Q: What does HLE16 give for orthorhombic BaHfSe3 [No. 63]?
A: The hole mass (harmonic mean over directions) is 0.997 m_e.

Task: estimate the DFT-r2SCAN result for monoclinic Cd2GeHg2Se8Si [No. 5] (remark: doubtful).
Answer: hole mass (harmonic mean over directions) 0.807 m_e